At the DFT-r2SCAN level, Sc$_{2}$CS (P6$_{3}$/mmc) shows a cell volume per atom of 15.3 Å³ per atom.